r²SCAN gives Rh5Te8 (space group P-3m1) an ωp of 2.87 eV, a root-mean-square Fermi velocity of 3.20 ×10⁵ m/s, a product of resistivity and mean free path of 21.6 ×10⁻¹⁶ Ω m², a smallest intraband plasma frequency of 2.60 eV, a highest plasma frequency ωp in any direction of 3.00 eV and a resistivity scaling figure of merit ρλ for the best axis of 21.2 ×10⁻¹⁶ Ω m².